First-principles data

PBEsol predicts that diamond-cubic germanium has a DOS near E<sub>F</sub> (about ±0.4 eV) of 0.037 states/eV per atom.